Formula; Space group; Case; Method; Result
C₂SiTi; P4̄m2, tetragonal; under 3 GPa; PBEsol on HSE06 bands + spin-orbit coupling; "direction-averaged hole drift mobility at 300 K 235.5 cm²/Vs; basal-plane μp at 300 K 144.0 cm²/Vs; 300 K hole mobility along the crystallographic c axis 418.6 cm²/Vs"
Al₂BGaP₄; Pmm2, orthorhombic; under 3 GPa; PBEsol on HSE06 bands + spin-orbit coupling; direction-averaged hole drift mobility at 300 K 327.6 cm²/Vs
half-Heusler GaPtTa; -; +1% uniaxial deformation along [110]; PBEsol on HSE06 bands + spin-orbit coupling; "direction-averaged hole drift mobility at 300 K 249.2 cm²/Vs; hole mobility parallel to the applied stress at 300 K 315.7 cm²/Vs; mean hole mobility transverse to the applied stress at 300 K 215.9 cm²/Vs"